Bi_{Hf} in t-HfO2 was studied in G0W0@r2SCAN + r2SCAN relaxation energies (remark: spin-orbit coupling matters here, and is left out; the host's gap may be too narrow; not converged with the cell's size; not checked against measurements), where its ε(+1/-1) − E_v equals 2.04 eV.